Calculated properties

Crystal  Space group  Method  Remark  E − E(I-42m) [meV/atom]
NaLaZr2O6  No. 44  AM05  doubtful: it includes the strain energy of another functional's geometry  -14.75